Calculations on a pair of neutral Ne and Hg atoms in vacuum (classical trajectories on the repulsive branch of the lowest potential curve found, at the stated c.m. energy) with scalar-relativistic LDA (remark: not checked against measurements) yield a cross section for momentum transfer at an energy of 100 eV of 3.68 Å², a cross section for momentum transfer at an energy of 300 eV of 2.19 Å², a cross section for momentum transfer at an energy of 1000 eV of 1.13 Å² and a cross section for momentum transfer at an energy of 3000 eV of 0.556 Å². With PBEsol on rescaled r2SCAN geometries, we obtain for a free-standing (110) slab, 4.05 nm thick, of nickel monoaluminide (Pm-3m, #221) (20-layer slab at 300 K, current in the [1-10] direction) (remark: not checked against measurements) a Sharvin conductance per width GSh/W at a Fermi-level offset of -0.2 eV of 48.1 G₀/nm, a Sharvin conductance per width GSh/W at a Fermi-level offset of -0.1 eV of 46.6 G₀/nm, a Sharvin conductance per width GSh/W at a Fermi-level offset of +0.1 eV of 46.8 G₀/nm and a Sharvin conductance per width GSh/W at a Fermi-level offset of +0.2 eV of 46.4 G₀/nm. Calculations on the reaction [C6H13S]* + Hf(NMe2)4 → NMe2* + [C6H13S]Hf(NMe2)3 (Hf(NMe2)4 = tetrakis(dimethylamido)hafnium) at a full inhibitor layer of hexanethiol (bound by HexSH → C6H13S* + ½ H2; 5.7 per nm²), less one molecule per cell, on bare Ru(0001) surface (supercell area 1.57 nm², p_gas = 10 Pa) with transition-state theory on r2SCAN+rVV10 (remark: not checked against measurements; from a constrained structure, not a true saddle; the final products' energy is unknown; with estimated vibrations) yield a log10(net TOF / s⁻¹) at 150 °C, without competing reactions of -51.7, a log10(net TOF / s⁻¹) at 250 °C, without competing reactions of -43.1 and a log10(net TOF / s⁻¹) at 350 °C, without competing reactions of -37.3. With ωB97X-D3(BJ), we obtain for the addition reaction MoO2F2 + Si2H6 → Mo(SiH3O)2F2 in the gas phase a change in entropy from reactants to products at 298 K and 1 bar of -120.4 J/(mol K) and a ZPE contribution to the enthalpy of reaction of 7.4 kJ/mol. Calculations on the addition reaction MoOCl4 + SiH2Cl2 → Mo(SiH2ClO)Cl5 in the gas phase with transition-state theory with Eckart tunneling on PBE0-D3(BJ)//ωB97X-D3(BJ) (remark: not checked against measurements; may be far slower at low pressure) yield a log10(k∞/cm³ molecule⁻¹ s⁻¹) at 100 °C of -29.5, a log10(k∞/cm³ molecule⁻¹ s⁻¹) at 200 °C of -26.5, a log10(k∞/cm³ molecule⁻¹ s⁻¹) at 300 °C of -24.5 and a log10(k∞/cm³ molecule⁻¹ s⁻¹) at 400 °C of -23.0. Calculations on gaseous W(C2Me2)(CO)4⁺ (doublet, cation of: (2-butyne)tetracarbonyltungsten) with ωB97X-D3(BJ) yield a zero-point vibrational energy of 3.259 eV. Calculations on SiMe2(NMe2)2 adsorbed on bare β-Ga2O3(010) (molecular adsorption, coverage 0.73 nm⁻²) with r2SCAN+rVV10 (remark: not checked against measurements; the surface is metastable, as it has a lower form; at best metastable, as a reacted form is lower in r2SCAN+rVV10) yield a binding energy to the surface (negative if bound) of -2.73 eV. With r²SCAN, we obtain for interstitial As (As_i) in silicon (spin-polarized, total moment 0 μB at charge state +3 and 1 μB at charge state +2) (remark: the same atoms are lower as another defect; it has rearranged away from the named sites; one charge is never the lowest (negative U); one vibration describes it poorly; such values missed their lab check) an effective vibrational energy ħΩ of the charge +3 state along the +3/+2 configuration coordinate of 28 meV and an effective vibrational energy ħΩ of the charge +2 state along the +3/+2 configuration coordinate of 14 meV. With ωB97X-D3(BJ), we obtain for gaseous GeMeCl3⁺ (doublet, cation of: trichloro(methyl)germane) a zero-point vibrational energy of 1.067 eV, a lowest harmonic frequency of 114 cm-1 and an ω_max (harmonic) of 3250 cm-1. With one-shot HSE06 on r2SCAN+rVV10 orbitals and geometries, we obtain for an unsupported 8-cation-layer (110) slab cleaved from ferroelectric o-Hf0.5Zr0.5O2 (Pca21) (polarization along the c axis, alternating Hf/Zr layers, coverage of 4 H2O per 37 Å² on each surface) (remark: not checked against measurements; some molecules are loosely bound and turn easily; sensitive to the arrangement of H; the k-mesh can miss a band edge) an IP (average of both sides) of 7.58 eV, an electron affinity E_vac − EC (avg. of both sides) of 1.63 eV and a computed band-gap energy (counting any surface states) of 5.94 eV. With r2SCAN+rVV10, we obtain for the band of the torsion of OH2 bonded to Hf (3 modes per cell) on hydroxylated (-111) facet of monoclinic HfO2 holding 2.3 H2O molecules per nm² alongside 2.3 terminal and 2.3 bridging OH groups per nm² (1.3 nm² supercell) (remark: not checked against measurements) an integrated IR absorption intensity per cell, polarised along the surface normal of 24 km/mol. With r2SCAN+rVV10, we obtain for w-ZnO(10-10) (wurtzite) following HBr adsorption on the clean surface to θ = 4.5 nm⁻² (surface unit cell of 1.34 nm²) a highest occupied state of the slab's upper half relative to the vacuum level of -7.30 eV and a LUMO level of the upper half of the slab relative to vacuum of -5.61 eV. Calculations on the polar Pca2₁ phase of ZrO2 with 3.12 cat.% Y and 3.12 cat.% Nb (0 GPa, one Zr30YNbO64 quasirandom supercell, lowest of the unconstrained ferroelectric switching paths found, 32 formula units) with r2SCAN+rVV10 yield a V/N_cation at the transition state of 34.01 Å³ and a computed band-gap energy (at the transition state) of 3.82 eV. Calculations on H3PO4-assisted hydrolysis of the Si–O bond in the SiO2 cluster model Si(OSiH3)2(OH)-OSiH3 in aqueous solution (3 additional explicit water molecules, 1 M etchant, associative pathway, not the lowest path found) with LC-ωPBE-D3(BJ)/SMD//B3LYP-D4 (remark: this method missed its lab check) yield a Gibbs free energy barrier at 25 °C (largest rise from the reactants or any preceding minimum) of 93.1 kJ/mol. With transition-state theory on HSE06-D3(BJ)//r2SCAN+rVV10, we obtain for the reaction [C5H9O2]* + Hf(NMe2)4 → NMe2* + [C5H9O2]Hf(NMe2)3 (Hf(NMe2)4 = tetrakis(dimethylamido)hafnium) at a full inhibitor layer of pivalic acid (bound by tBuCOOH + OH* → C5H9O2* + H2O; 2.8 per nm²) on amorphous SiO2 with 4.1 OH per nm² (1.45 nm² cell, gas at 10 Pa) (remark: not checked against measurements; an unconfirmed saddle; one patch of a glass that a learned potential made; the slab has a lower form; with estimated vibrations) a log10(net TOF / s⁻¹) at 150 °C, without competing reactions of -22.4, a log10(net TOF / s⁻¹) at 250 °C, without competing reactions of -19.6 and a log10(net TOF / s⁻¹) at 350 °C, without competing reactions of -17.6. Calculations on an H on metal at an O vacancy holding two H (charge +2) in amorphous mixed oxide of indium, gallium and zinc in the atomic proportions 5:1:3 with r²SCAN (remark: such values missed their lab check, which had only other elements; a learned potential made the glass; some sites include a lasting rearrangement of the glass) yield an avg. absolute ²H QCC (C_Q, 4 sites) of 0.050 MHz, a smallest ²H NMR quadrupolar coupling magnitude C_Q in a set of 4 sites of 0.044 MHz, a largest ²H NMR quadrupolar coupling magnitude C_Q in a set of 4 sites of 0.064 MHz and a ²H C_Q magnitude std. dev. (1σ, 4 sites) of 0.009 MHz. Calculations on a complex of one oxygen vacancy and one added fluorine atom near the boundary between an amorphous Al2O3 film and bixbyite-phase In2O3(001) (5.2 angstroms inside the Al2O3 (amorphous) from interface 1) with r²SCAN (remark: one site in one model; a nearby site is lower; a lower state of another sort isn't counted; a lower structure may be missing; includes a wider rearrangement of the stack; not checked against measurements) yield a binding energy (positive if bound) relative to interstitial F 5.2 Å into the amorphous Al2O3 (Fermi level at the VBM of bixbyite In2O3) of 4.16 eV, a binding energy (positive if bound) relative to interstitial F 5.2 Å into the amorphous Al2O3 (Fermi level at mid-gap of bixbyite In2O3) of 4.16 eV and a binding energy (positive if bound) relative to interstitial F 5.2 Å into the amorphous Al2O3 (Fermi level at the CBM of bixbyite In2O3) of 4.16 eV. With DD-RSH-CAM, we obtain for Ba incorporated on the In sublattice (Ba_In) in indium gallium zinc oxide (R3m, #160) (remark: a lower state may be missing; this method missed its lab check on levels) a zero-phonon energy for electron capture at a centre of charge 0 of 2.86 eV, a reorganisation energy λ for electron capture by a centre of charge 0 of 1.08 eV, a mean phonon energy ħω for electron capture at q = 0 of 44 meV, a lower bound on the HR factor for electron capture at charge 0 of 24.5, a classical ΔEb for nonradiative electron capture at charge 0 of 0.73 eV and a luminescence band maximum for radiative capture of an electron by the defect with charge 0 of 1.78 eV. With RPBE//rev-vdW-DF2, we obtain for C6* (chain) → CCCCC* + C* on Si-terminated TaSi2(10-12) (chain-C6: a chain of bare carbon atoms) (remark: the surface itself rearranges) a reaction barrier measured from the adsorbed reactant of 1.96 eV. Calculations on an N atom (bonded to 1 C at 1.37 Å, 2 Ti at 2.00 to 2.14 Å and 1 Hf at 2.44 Å; bonded to the added C; 1.2 Å outside the electrode's outer plane) at C on O's site (in the electrode's outer plane) in a stack of TiN(001)/amorphous HfO2/TiN(001) with an excess of 5.2 O atoms nm⁻² with r2SCAN ΔSCF (remark: atoms' shifts narrowly missed their lab check; one small model of the interface; the stack has a lower, rebuilt form; includes a wider rearrangement of the stack; atoms move off their sites) yield a N 1s core-level shift relative to the same atom in the defect-free structure of 0.52 eV. With r2SCAN+rVV10, we obtain for the reaction Mo(CO)6 → Mo(CO)6* (between the inhibitors) at a full inhibitor layer of (dimethylamino)trimethylsilane (bound by SiMe3(NMe2) → SiC5H14N* + ½ H2; 2.0 per nm²) on bare Mo(110) (1.54 nm² cell) (remark: not checked against measurements; the inhibitors move aside, over an unknown barrier; the top may be a constrained point on the way into the layer) an apparent barrier (transition state vs. separated reactants) of 0.28 eV. Calculations on the electron-induced heterolytic cleavage GaH2(NH2) → GaH(NH2)⁺ + H⁻ in the gas phase with r2SCAN-D4//ωB97X-D3(BJ) (remark: not checked against measurements) yield a 0 K thermochemical limit for the reaction of 9.61 eV. With r2SCAN+rVV10, we obtain for single Pd atom on unsupported 1H-phase MoSe2 monolayer with one substitutional O at an upper-face Se site (remark: not checked against measurements) an energy barrier for penetration through the sheet from above, measured from the landing site of 3.06 eV and a through-layer migration barrier for an atom landing on the lower face, relative to its landing site of 3.29 eV. Calculations on monoclinic (P21/c) HfO2 with Al on 6.25% of the cation sites and Ta on 6.25% of the cation sites (clamped to the polar phase's (001) plane at +2% biaxial strain, in its own lowest orientation, one quasi-random Hf28Al2Ta2O64 cell) with r2SCAN+rVV10 yield an effective coordination number of aluminum of 5.4, an average bond length of Al of 1.944 Å, an effective coordination number of hafnium of 6.6, an average bond length of Hf of 2.118 Å, an effective coordination number of tantalum of 6.6 and an average bond length of Ta of 2.037 Å. Calculations on Mg at the Σ17 (410)[001] symmetric tilt grain boundary in fcc Cu (dopant on Cu site, 1.26 dopant atoms/nm²) with r²SCAN yield a nearest-neighbor Mg-Cu distance (shortest) of 2.68 Å, a q_Bader(Mg solute) of 1.60 e and a normal expansion relative to the clean grain boundary of 0.06 Å. Calculations on the etch step (*Si)3CH + H2O(g) → (*Si)3C(OH) + H2(g) (H2O replacing H) on H/4H-SiC(000-1) at a coverage of one H on every surface C site (0.98 nm² supercell) with r2SCAN+rVV10 (remark: on the hexagonally stacked one of this polytype's two terraces) yield a final-state length of the newly formed C–O bond of 1.48 Å. Calculations on the reaction O-[C3H9Si]* + GaMe3 → O-GaMe2* + [C3H9Si]Me (GaMe3 = trimethylgallium) at a full inhibitor layer of (dimethylamino)trimethylsilane (bound by SiMe3(NMe2) + H* → SiC3H9* + C2H7N; 2.7 per nm²) on a-Al2O3 with a surface OH coverage of 7.2 per nm² (supercell area 1.11 nm², p_gas = 10 Pa) with transition-state theory on r2SCAN+rVV10 (remark: not checked against measurements; one patch of a glass that a learned potential made; the slab has a lower form; with estimated vibrations) yield a log10 A (s⁻¹), reaction from the adsorbed state, 250 °C of 10.0 and a log10(k/s⁻¹) from the adsorbed state at 250 °C of -6.8. With CCSD(T)//ωB97X-D3(BJ), we obtain for the gas-phase dissociative ionization e⁻ + H2O → OH + H⁺ + 2 e⁻ (remark: not checked against measurements) a 0 K thermochemical limit for the reaction of 18.64 eV. Calculations on an O atom (bonded to 4 Zn; 3.98 Å from the defect) at an O vacancy holding two H (charge +2; as one H on metal and a hydroxyl; the missing O was bonded to 3 In; nearest metals In at 2.1 Å, In at 2.2 Å, In at 2.9 Å, Zn at 3.5 Å and In at 3.6 Å) in amorphous In-Zn oxide (In:Zn = 1:5) with HSE06 on r2SCAN geometries (remark: such values missed their lab check; a learned potential made the glass) yield a C_Q(¹⁷O) of -1.98 MHz. Calculations on the gas-phase dissociative electron attachment e⁻ + SF5Cl → SF5⁻ + Cl with PBE0-D3(BJ)//ωB97X-D3(BJ) (remark: not checked against measurements) yield a 0 K thermochemical limit for the reaction of -1.49 eV. Calculations on wurtzite GaN doped with 25% La on the cation sites (0 GPa, Ga36La12N48 quasirandom supercell, single configuration) with HSE06 (remark: this method missed its lab check) yield a computed band-gap energy (counting any defect levels) of 2.37 eV. With PBEsol, we obtain for MgO in the rock-salt structure with Ca occupying 8 of the 16 Mg sites in the cell (stress-free P1 structure, one SQS configuration, axes of the pseudocubic cell with a ≤ b ≤ c) (remark: the same calculation in r2SCAN+rVV10 missed its lab check) a soft-mode frequency along the a axis of 79 cm-1, a soft-mode frequency along the b axis of 114 cm-1, a soft-mode frequency along the c axis of 79 cm-1, a soft-mode share of the a-axis lattice permittivity of 0.39, a relative weight of the soft mode in the phonon part of the permittivity (E ∥ b) of 0.33 and a ratio of the soft-mode dielectric strength to the ionic permittivity along c of 0.21.